Calculations on the aqueous reaction C6H16Si4 (SMILES C1[SiH]2C[SiH]3C[SiH]1C[SiH](C2)C3) + H2O → C6H18OSi4 (SMILES C[SiH]1C[SiH]2C[SiH](O)C[SiH](C1)C2) (undissociated molecules at 1 mol/L in pure water, no explicit solvent) with DLPNO-CCSD(T)/CBS//B3LYP-D4 plus ωB97M-V/SMD solvation (remark: checked against only a few measurements) yield a Gibbs free energy of reaction at 25 °C of -52.5 kJ/mol.
Calculations on the tetragonal (P42/nmc) phase of ZrO2 doped with Al on 12.5% of cation sites, with 3.12% of the O sites vacant for charge compensation (clamped to the polar phase's (001) plane at -2% biaxial strain, in its own lowest orientation, one quasi-random Zr28Al4O62 cell) with HSE06 on r2SCAN+rVV10 geometries (remark: not checked against measurements; the tetragonal cell is distorted, and is tetragonal only on average) yield a calculated bandgap energy (counting any defect levels) of 5.41 eV.